{"formula": "low-density a-InGaZnO4 model with ρ = 5.53 g·cm⁻³", "case": "O atom (bonded to 1 In, 1 Ga and 2 Zn; 2.41 Å from the defect) at an O vacancy holding two H (charge 0; as two H on metals; the missing O was bonded to 1 In and 2 Ga; nearest metals Ga at 1.6 Å, In at 2.2 Å, Ga at 2.5 Å, Zn at 2.9 Å and Ga at 3.6 Å)", "xc": "HSE06 on r2SCAN geometries", "remark": "such values missed their lab check; a learned potential made the glass", "¹⁷O QCC (C_Q) [MHz]": -2.45}